Simulation summary

Q: What does ωB97X-D3(BJ) give for the gas-phase protolysis AlH(CH3)2 + (CH3)2NNH2 → Al(CH3N(CH3)NH)(CH3)2 + H2?
A: The activation entropy at 298 K and 1 bar (from separated reactants, singlet path) is -181.9 J/(mol K) and the zero-point contribution to the activation enthalpy (from separated reactants, singlet path) is -4.0 kJ/mol.

Task: estimate the ωB97X-D3(BJ) result for the gas-phase oxygen transfer Mo(EtCp)2 + N2O → MoO(EtCp)2 + N2.
Answer: activation entropy at 298 K and 1 bar (from separated reactants, triplet path) -165.3 J/(mol K) and zero-point contribution to the activation enthalpy (from separated reactants, triplet path) -1.6 kJ/mol

Q: What does ωB97X-D3(BJ) give for the protolysis of Ru(Et)Cp(CO)2 with CH₃CH₂OH in the gas phase, yielding Ru(CH₃CH₂O)(C₂H₅)(CO)₂ + CpH?
A: The activation entropy at 298 K and 1 bar (from separated reactants, singlet path) is -176.5 J/(mol K) and the zero-point contribution to the activation enthalpy (from separated reactants, singlet path) is -9.4 kJ/mol.

Q: What does ωB97X-D3(BJ) give for the vapor-phase ligand metathesis of MoO₂(CH₃)Br with Al(CH₃)₃ giving MoO₂(CH₃)₂ and Al(CH₃)₂Br?
A: The activation entropy at 298 K and 1 bar (from separated reactants, singlet path) is -206.5 J/(mol K) and the zero-point contribution to the activation enthalpy (from separated reactants, singlet path) is 12.4 kJ/mol.

Q: What does ωB97X-D3(BJ) give for the gas-phase abstraction Ti(CH3)Cl3 + H → Ti(CH2)Cl3 + H2?
A: The activation entropy at 298 K and 1 bar (from separated reactants, doublet path) is -86.4 J/(mol K) and the zero-point contribution to the activation enthalpy (from separated reactants, doublet path) is -6.6 kJ/mol.

Task: estimate the ωB97X-D3(BJ) result for the gas-phase ligand exchange Ni(CH2CHCH2)Cp + BCl3 → NiCpCl + BCl2CH2CHCH2.
Answer: activation entropy at 298 K and 1 bar (from separated reactants, triplet path) -147.7 J/(mol K) and zero-point contribution to the activation enthalpy (from separated reactants, triplet path) -3.3 kJ/mol

Task: estimate the ωB97X-D3(BJ) result for the gas-phase protolysis Ru(Me-amd)2(CO)2 + (CH3)2NNH2 → Ru(CH3N(CH3)NH)(Me-amd)(CO)2 + HMe-amd (HMe-amd: N,N'-dimethylacetamidine, Me-amd: N,N'-dimethylacetamidinate).
Answer: activation entropy at 298 K and 1 bar (from separated reactants, singlet path) -220.9 J/(mol K) and zero-point contribution to the activation enthalpy (from separated reactants, singlet path) -1.9 kJ/mol

Task: estimate the ωB97X-D3(BJ) result for the protolysis of cyclopentadienyl(nitrosyl)nickel by HCl in the gas phase, giving NiCl(NO) and cyclopentadiene (remark: spin-contaminated).
Answer: activation entropy at 298 K and 1 bar (from separated reactants, singlet path) -110.9 J/(mol K) and zero-point contribution to the activation enthalpy (from separated reactants, singlet path) -2.5 kJ/mol

Task: estimate the ωB97X-D3(BJ) result for the vapor-phase ligand metathesis of Ga(CH₃)₃ with BBr₃ giving Ga(CH₃)₂Br and BBr₂CH₃.
Answer: activation entropy at 298 K and 1 bar (from separated reactants, singlet path) -179.0 J/(mol K) and zero-point contribution to the activation enthalpy (from separated reactants, singlet path) 5.8 kJ/mol

Task: estimate the ωB97X-D3(BJ) result for the gas-phase ligand exchange SnCl2 + Si(CH3)3(N(CH3)2) → Sn(N(CH3)2)Cl + SiCl(CH3)3.
Answer: activation entropy at 298 K and 1 bar (from separated reactants, singlet path) -214.5 J/(mol K) and zero-point contribution to the activation enthalpy (from separated reactants, singlet path) 8.0 kJ/mol

Task: estimate the ωB97X-D3(BJ) result for the gas-phase protolysis Hf(NH2)Cl3 + NH3 → Hf(NH2)2Cl2 + HCl.
Answer: activation entropy at 298 K and 1 bar (from separated reactants, singlet path) -151.6 J/(mol K) and zero-point contribution to the activation enthalpy (from separated reactants, singlet path) -5.1 kJ/mol

Task: estimate the ωB97X-D3(BJ) result for the gas-phase oxidative addition Rh(CH2CHCH2)(CO) + HF → RhH(CH2CHCH2)F(CO).
Answer: activation entropy at 298 K and 1 bar (from separated reactants, singlet path) -141.9 J/(mol K) and zero-point contribution to the activation enthalpy (from separated reactants, singlet path) -1.5 kJ/mol